AM05 predicts that Ca$_6$Mg$_3$Cu$_{11}$AuGa$_9$ (C222, #21) has a DOS within ~0.4 eV of E$_F$ of 0.467 states/eV per atom.